Computed values

When CsLiS in P6₃/mmc, No. 194 is calculated with PBEsol, the long-wavelength index of refraction (isotropic average) is 2.009 and the n_e − n_o is 0.139.
We ran PBEsol on cubic aluminium phosphide (biaxial ε_∥ = +1.5%, (111) plane) and found that its long-wavelength index of refraction (isotropic average) is 2.891 and its n_e − n_o is -0.026. Measurements on unstrained AlP (zincblende, F-43m) find a refractive index of 3 (300 K).
We ran PBEsol on LiNbSO₆ in R3, No. 146 and found that its long-wavelength index of refraction (isotropic average) is 2.395 and its n_e − n_o is 0.011.
When AuAsO₂ in P2₁/m, No. 11 (biaxial ε_∥ = -1.6%, (001) plane) is calculated with r2SCAN, the long-wavelength index of refraction (isotropic average) is 2.515.
We ran r2SCAN on Ba₃Sc₄O₉ in R3̄, No. 148 and found that its long-wavelength index of refraction (isotropic average) is 2.081 and its n_e − n_o is 0.058.